When a Zn antisite on the Ga site adjacent to H at an interstitial site in IGZO (InGaZnO$_{4}$) (P2/m) (Ga and Zn ordered in rows, charge 0, atom: Zn with 5 O at 1.94 to 2.17 Å, part of the defect) is calculated with r2SCAN, the Bader charge of Zn (ground state) is 1.33 e and the change in the Bader charge of Zn (from the perfect crystal) is 0.00 e.

When an Ag atom occupying a Zn lattice site in zinc oxide (ZnO) (charge -1, atom: Zn with 4 O at 1.91 to 1.99 Å, 3.2 Å from the defect) is calculated with r2SCAN, the Bader charge of Zn (ground state) is 1.27 e and the change in the Bader charge of Zn (from the perfect crystal) is 0.00 e.